Formula; Space group; Theory; Remark; Result
Cd6S2SeTe3; P3m1; PET-OMat-S (machine-learned potential); -; "second-order elastic constant C44 11.79 GPa; polycrystalline Poisson's ratio ν (Hill average) 0.344; polycrystalline longitudinal sound velocity 3.352 km/s; transverse acoustic velocity vT in polycrystalline form 1.636 km/s; Debye temperature from elastic constants 172.9 K"
AuCCoLa2; P4/mmm; MACE-MPA-0 (machine-learned potential); -; "second-order elastic constant C44 14.90 GPa; polycrystalline Poisson's ratio ν (Hill average) 0.343; polycrystalline longitudinal sound velocity 3.844 km/s; transverse acoustic velocity vT in polycrystalline form 1.879 km/s; Debye temperature from elastic constants 228.4 K"
CsNa2Sb; Fm-3m; LDA; -; "second-order elastic constant C44 8.20 GPa; polycrystalline Poisson's ratio ν (Hill average) 0.285; polycrystalline longitudinal sound velocity 2.990 km/s; transverse acoustic velocity vT in polycrystalline form 1.641 km/s; Debye temperature from elastic constants 174.8 K"
SrMgSb; I4/mmm; MACE-MPA-0 (machine-learned potential); -; "second-order elastic constant C44 19.03 GPa; polycrystalline Poisson's ratio ν (Hill average) 0.262; polycrystalline longitudinal sound velocity 4.025 km/s; transverse acoustic velocity vT in polycrystalline form 2.287 km/s; Debye temperature from elastic constants 242.5 K"
Bi2Ga9Sn; P4/mmm; PET-OMat-S (machine-learned potential); doubtful: it relaxed to a cell whose proportions differ from the given one's by over 8%; "second-order elastic constant C44 4.87 GPa; polycrystalline Poisson's ratio ν (Hill average) 0.460"
Al3Co4Ni; P4mm; EAM (force field); doubtful: it relaxed to a cell whose proportions differ from the given one's by over 8%; "second-order elastic constant C44 139.1 GPa; polycrystalline Poisson's ratio ν (Hill average) 0.314"
BaO4Pb3; P-62c; MACE-MPA-0 (machine-learned potential); -; "second-order elastic constant C44 15.05 GPa; polycrystalline Poisson's ratio ν (Hill average) 0.263; polycrystalline longitudinal sound velocity 2.280 km/s; transverse acoustic velocity vT in polycrystalline form 1.293 km/s; Debye temperature from elastic constants 151.5 K"
N6S2TeTi6; P-31m; PET-MAD-S 1.6 (machine-learned potential); -; "second-order elastic constant C44 94.83 GPa; polycrystalline Poisson's ratio ν (Hill average) 0.299; polycrystalline longitudinal sound velocity 7.482 km/s; transverse acoustic velocity vT in polycrystalline form 4.003 km/s; Debye temperature from elastic constants 567.7 K"